Simulation summary

crystal  symmetry  case  method  result
ScHfAl4  F-43m, cubic  -  DFT (PBEsol)  lowest optical phonon frequency at Γ (imaginary shown as negative) 145.3 cm⁻¹
YAu5  F-43m, cubic  -  DFT (PBEsol)  formation energy from the elements -0.5 eV per atom
InGa2Al2As5  I-4m2, tetragonal  under uniaxial strain of +1.5% in the [110] direction  SevenNet-0 (machine-learned potential)  average volume per atom 25 A^3/atom
K3BrCl2F6  C2/m, monoclinic  -  DFT (PBEsol)  average volume per atom 23 A^3/atom